First-principles data

[HSE06 + SOC] Li₄TiO₄ (lithium orthotitanate) in Cmcm, holes: thermopower S with 1e+18 carriers/cm³ at 900 K = 884 μV K⁻¹, thermopower S with 1e+19 carriers/cm³ at 900 K = 685 μV K⁻¹, thermopower S with 1e+20 carriers/cm³ at 900 K = 487 μV K⁻¹, thermopower S with 1e+21 carriers/cm³ at 900 K = 290 μV K⁻¹
[r2SCAN + SOC] ordered ZnTe₀.₅Se₀.₅ in Cm, holes: thermopower S with 1e+18 carriers/cm³ at 900 K = 621 μV K⁻¹, thermopower S with 1e+19 carriers/cm³ at 900 K = 424 μV K⁻¹, thermopower S with 1e+20 carriers/cm³ at 900 K = 241 μV K⁻¹, thermopower S with 1e+21 carriers/cm³ at 900 K = 98 μV K⁻¹
[r2SCAN + SOC] Sb₄O₅Cl₂ in P2₁/c, electrons as charge carriers: thermopower S with 1e+18 carriers/cm³ at 900 K = -701 μV K⁻¹, thermopower S with 1e+19 carriers/cm³ at 900 K = -503 μV K⁻¹, thermopower S with 1e+20 carriers/cm³ at 900 K = -309 μV K⁻¹, thermopower S with 1e+21 carriers/cm³ at 900 K = -138 μV K⁻¹
[HSE06 + SOC] BaZrTeO₆ in P-31c, electrons as charge carriers: thermopower S with 1e+18 carriers/cm³ at 900 K = -652 μV K⁻¹, thermopower S with 1e+19 carriers/cm³ at 900 K = -454 μV K⁻¹, thermopower S with 1e+20 carriers/cm³ at 900 K = -261 μV K⁻¹, thermopower S with 1e+21 carriers/cm³ at 900 K = -89 μV K⁻¹
[HSE06 + SOC] Lu₃NbO₇ in P-1, holes: thermopower S with 1e+18 carriers/cm³ at 900 K = 797 μV K⁻¹, thermopower S with 1e+19 carriers/cm³ at 900 K = 599 μV K⁻¹, thermopower S with 1e+20 carriers/cm³ at 900 K = 401 μV K⁻¹, thermopower S with 1e+21 carriers/cm³ at 900 K = 207 μV K⁻¹
[r2SCAN + SOC] MgSn2O5 in Cmcm, holes: thermopower S with 1e+18 carriers/cm³ at 900 K = 812 μV K⁻¹, thermopower S with 1e+19 carriers/cm³ at 900 K = 614 μV K⁻¹, thermopower S with 1e+20 carriers/cm³ at 900 K = 416 μV K⁻¹, thermopower S with 1e+21 carriers/cm³ at 900 K = 220 μV K⁻¹
[r2SCAN + SOC] barite (barium sulfate), holes (remark: The holes are so heavy that they may hop rather than move in bands, which the calculation assumes): thermopower S with 1e+18 carriers/cm³ at 900 K = 911 μV K⁻¹, thermopower S with 1e+19 carriers/cm³ at 900 K = 712 μV K⁻¹, thermopower S with 1e+20 carriers/cm³ at 900 K = 514 μV K⁻¹, thermopower S with 1e+21 carriers/cm³ at 900 K = 317 μV K⁻¹
[HSE06 + SOC] ZnGeF₆ (zinc hexafluorogermanate) in R-3, electrons as charge carriers: thermopower S with 1e+18 carriers/cm³ at 900 K = -555 μV K⁻¹, thermopower S with 1e+19 carriers/cm³ at 900 K = -358 μV K⁻¹, thermopower S with 1e+20 carriers/cm³ at 900 K = -172 μV K⁻¹
[r2SCAN + SOC] InRhO₃ perovskite, electrons as charge carriers (remark: The undoped crystal's own electrons and holes change the coefficient by 10 μV/K or more up to 10¹⁹ per cm³ at 900 K, and the second set's often at heavier doping and lower temperature too. Those values hang on the gap, and on giving electrons and holes the same relaxation time. r2SCAN usually makes a gap too narrow. HSE06 gives these bands a gap of 2.17 eV): thermopower S with 1e+18 carriers/cm³ at 900 K = -378 μV K⁻¹, thermopower S with 1e+19 carriers/cm³ at 900 K = -562 μV K⁻¹, thermopower S with 1e+20 carriers/cm³ at 900 K = -392 μV K⁻¹, thermopower S with 1e+21 carriers/cm³ at 900 K = -208 μV K⁻¹
[HSE06 + SOC] NaCaAlF6 in P321, electrons: thermopower S with 1e+18 carriers/cm³ at 900 K = -567 μV K⁻¹, thermopower S with 1e+19 carriers/cm³ at 900 K = -370 μV K⁻¹, thermopower S with 1e+20 carriers/cm³ at 900 K = -183 μV K⁻¹
[HSE06 + SOC] LiBr·H2O in Cmcm, holes: thermopower S with 1e+18 carriers/cm³ at 900 K = 845 μV K⁻¹, thermopower S with 1e+19 carriers/cm³ at 900 K = 646 μV K⁻¹, thermopower S with 1e+20 carriers/cm³ at 900 K = 448 μV K⁻¹, thermopower S with 1e+21 carriers/cm³ at 900 K = 253 μV K⁻¹
[r2SCAN + SOC] ThNF in R-3m, electrons: thermopower S with 1e+18 carriers/cm³ at 900 K = -748 μV K⁻¹, thermopower S with 1e+19 carriers/cm³ at 900 K = -550 μV K⁻¹, thermopower S with 1e+20 carriers/cm³ at 900 K = -352 μV K⁻¹, thermopower S with 1e+21 carriers/cm³ at 900 K = -158 μV K⁻¹
[r2SCAN + SOC] CsAlMo2O8 in P-3m1, electrons (remark: The electrons are so heavy that they may hop rather than move in bands, which the calculation assumes): thermopower S with 1e+18 carriers/cm³ at 900 K = -838 μV K⁻¹, thermopower S with 1e+19 carriers/cm³ at 900 K = -639 μV K⁻¹, thermopower S with 1e+20 carriers/cm³ at 900 K = -441 μV K⁻¹, thermopower S with 1e+21 carriers/cm³ at 900 K = -241 μV K⁻¹
[r2SCAN + SOC] NbRhGe in F-43m, electrons as charge carriers (remark: The undoped crystal's own electrons and holes change the coefficient by 10 μV/K or more up to 10¹⁸ per cm³ at 900 K, and the second set's often at heavier doping and lower temperature too. Those values hang on the gap, and on giving electrons and holes the same relaxation time. HSE06 gives these bands a gap of 1.33 eV): thermopower S with 1e+18 carriers/cm³ at 900 K = -412 μV K⁻¹, thermopower S with 1e+19 carriers/cm³ at 900 K = -383 μV K⁻¹, thermopower S with 1e+20 carriers/cm³ at 900 K = -201 μV K⁻¹, thermopower S with 1e+21 carriers/cm³ at 900 K = -79 μV K⁻¹
[HSE06 + SOC] monoclinic HfO2 in P21/c, electrons: thermopower S with 1e+18 carriers/cm³ at 900 K = -724 μV K⁻¹, thermopower S with 1e+19 carriers/cm³ at 900 K = -526 μV K⁻¹, thermopower S with 1e+20 carriers/cm³ at 900 K = -330 μV K⁻¹, thermopower S with 1e+21 carriers/cm³ at 900 K = -154 μV K⁻¹
[HSE06 + SOC] ZnAlON in Pmc21, electrons: thermopower S with 1e+18 carriers/cm³ at 900 K = -483 μV K⁻¹, thermopower S with 1e+19 carriers/cm³ at 900 K = -288 μV K⁻¹, thermopower S with 1e+20 carriers/cm³ at 900 K = -118 μV K⁻¹
[HSE06 + SOC] LiMgAuSn in F-43m, electrons: thermopower S with 1e+18 carriers/cm³ at 900 K = -1 μV K⁻¹, thermopower S with 1e+19 carriers/cm³ at 900 K = -1 μV K⁻¹, thermopower S with 1e+20 carriers/cm³ at 900 K = -2 μV K⁻¹, thermopower S with 1e+21 carriers/cm³ at 900 K = -6 μV K⁻¹
[HSE06 + SOC] Y(SeO4)F in C2/m, holes (remark: The holes are so heavy that they may hop rather than move in bands, which the calculation assumes): thermopower S with 1e+18 carriers/cm³ at 900 K = 864 μV K⁻¹, thermopower S with 1e+19 carriers/cm³ at 900 K = 666 μV K⁻¹, thermopower S with 1e+20 carriers/cm³ at 900 K = 468 μV K⁻¹, thermopower S with 1e+21 carriers/cm³ at 900 K = 269 μV K⁻¹
[r2SCAN + SOC] marcasite-type iron diphosphide in Pnnm, electrons as charge carriers (remark: The undoped crystal's own electrons and holes change the coefficient by 10 μV/K or more up to 10¹⁸ per cm³ at 600 K and up to 10²⁰ at 900 K, and the second set's often at heavier doping and lower temperature too. Those values hang on the gap, and on giving electrons and holes the same relaxation time. r2SCAN usually makes a gap too narrow. HSE06 gives these bands a gap of 1.54 eV): thermopower S with 1e+18 carriers/cm³ at 900 K = -191 μV K⁻¹, thermopower S with 1e+19 carriers/cm³ at 900 K = -276 μV K⁻¹, thermopower S with 1e+20 carriers/cm³ at 900 K = -344 μV K⁻¹, thermopower S with 1e+21 carriers/cm³ at 900 K = -179 μV K⁻¹
[r2SCAN + SOC] AgP₃O₈ in C2/m, electrons as charge carriers: thermopower S with 1e+18 carriers/cm³ at 900 K = -563 μV K⁻¹, thermopower S with 1e+19 carriers/cm³ at 900 K = -366 μV K⁻¹, thermopower S with 1e+20 carriers/cm³ at 900 K = -180 μV K⁻¹
[r2SCAN + SOC] ordered Sr₀.₅Ca₀.₅O in R-3m, holes: thermopower S with 1e+18 carriers/cm³ at 900 K = 862 μV K⁻¹, thermopower S with 1e+19 carriers/cm³ at 900 K = 664 μV K⁻¹, thermopower S with 1e+20 carriers/cm³ at 900 K = 466 μV K⁻¹, thermopower S with 1e+21 carriers/cm³ at 900 K = 275 μV K⁻¹
[HSE06 + SOC] Na2LiAlF6 in P21/c, electrons: thermopower S with 1e+18 carriers/cm³ at 900 K = -568 μV K⁻¹, thermopower S with 1e+19 carriers/cm³ at 900 K = -370 μV K⁻¹, thermopower S with 1e+20 carriers/cm³ at 900 K = -183 μV K⁻¹
[HSE06 + SOC] LBO (lithium triborate), holes (remark: The holes are so heavy that they may hop rather than move in bands, which the calculation assumes): thermopower S with 1e+18 carriers/cm³ at 900 K = 798 μV K⁻¹, thermopower S with 1e+19 carriers/cm³ at 900 K = 600 μV K⁻¹, thermopower S with 1e+20 carriers/cm³ at 900 K = 402 μV K⁻¹, thermopower S with 1e+21 carriers/cm³ at 900 K = 203 μV K⁻¹
[r2SCAN + SOC] half-Heusler YNiBi in F-43m, electrons (remark: The undoped crystal's own electrons and holes change the coefficient by 10 μV/K or more up to 10¹⁸ per cm³ at 300 K, up to 10²⁰ at 600 K and up to 10²⁰ at 900 K, and the second set's often at heavier doping and lower temperature too. Those values, of which some even have their sign reversed, hang on the gap, and on giving electrons and holes the same relaxation time. HSE06 gives these bands a gap of 0.17 eV): thermopower S with 1e+18 carriers/cm³ at 900 K = -15 μV K⁻¹, thermopower S with 1e+19 carriers/cm³ at 900 K = -41 μV K⁻¹, thermopower S with 1e+20 carriers/cm³ at 900 K = -212 μV K⁻¹, thermopower S with 1e+21 carriers/cm³ at 900 K = -146 μV K⁻¹